First-principles data

Calculations on theta-alumina (C2/m) with r2SCAN+rVV10 yield a formation energy per atom of -3.34 eV atom⁻¹. Measurements on Al2O3 (phase not stated) find a formation enthalpy of -1676 kJ/mol (298.15 K).

Calculations on GeS₂ (germanium disulfide) (P4₂/nmc) with r2SCAN+D4 yield an area-normalized exfoliation energy of 15.8 meV Å⁻².

With DFT (r2SCAN), we obtain for Hg₃BeTe₄ (P4̄3m) a total magnetic moment per atom of 0.00 μB per atom.

With DFT (r2SCAN), we obtain for Nb₄C₃ (C2/m) a ρ of 7.68 g/cm^3, a formation energy with respect to competing phases of 8 meV per atom, a crystal binding energy relative to isolated atoms of 7.61 eV atom⁻¹ and a D(EF) of 0.40 per eV per atom.

With DFT (r2SCAN), we obtain for Ta₃Sn (Pm3̄n) a G-modulus of 39 GPa and a modulus of elasticity of 110 GPa.

Calculations on FeTi₂O₅ (iron dititanate) (Cmcm) with r2SCAN+U yield a G-modulus of 66 GPa and a modulus of elasticity of 177 GPa.

Calculations on CaCuN (P4₂/mmc) with r2SCAN+rVV10 yield a formation energy per atom of -0.69 eV atom⁻¹.

With DFT (r2SCAN), we obtain for Ir₂ZrSi (Pnma) a r2SCAN square-wire resistivity ρ (w = 8 nm, T = 300 K) of 87.3 uOhm cm.

With DFT (r2SCAN), we obtain for LaSiTe₃ (P2₁/c) a bulk modulus B0 of 36 GPa.

Calculations on ThOs₂Si₂ (I4/mmm) with rev-vdW-DF2 yield an atomic volume of 17.4 Å^3/atom.

Calculations on rocksalt nickel oxide with Boltzmann equation in r2SCAN+U yield a coherence fraction κC/κL at room temperature (r2SCAN+U, BTE) of 0.35 % and an average phonon linewidth-to-frequency ratio at room temperature from the Boltzmann transport equation with r2SCAN+U of 1.29 %.

Calculations on Zn₂TeSe (R3m) with r2SCAN's bands fitted to HSE06's (with spin-orbit coupling) yield an Eg used (HSE06+SOC) of 1.22 eV.

With linear response in r2SCAN, we obtain for Zr₃Al (Pm3̄m) an EPC constant λ calculated with r2SCAN of 0.45.

Calculations on Tm₂Ru (I4/mcm) with DFT (r2SCAN) yield a bulk modulus B0 of 87 GPa.

With Boltzmann equation in PET-MAD, on a structure that the potential relaxed and DFT didn't, we obtain for Ta₃N₅ (tantalum(V) nitride) (Cmcm) (temperature: 300, grain: 20) a ratio of coherences' conductivity κC to total lattice thermal conductivity at room temperature (Boltzmann equation, machine-learned force field) of 4.15 %, a τ_4ph⁻¹/τ_tot⁻¹ for heat-carrying phonons at room temperature (machine-learned potential, Boltzmann equation) of 7.4 %, a phonon mean free path at 50% cumulative lattice thermal conductivity at room temperature (BTE, machine-learning potential) of 51.5 nm, an a-axis lattice thermal conductivity at room temperature (BTE, machine-learned potential) of 15.28 W/m·K, a lattice thermal conductivity along the b axis at room temperature from the Boltzmann transport equation with a machine-learning potential of 7.87 W/m·K and a lattice thermal conductivity along [001] at room temperature obtained by solving the BTE with MLIP force constants of 10.64 W/m·K.

With r2SCAN+rVV10, we obtain for MgTc (P4/nmm) a G-modulus of 78 GPa and a modulus of elasticity of 186 GPa.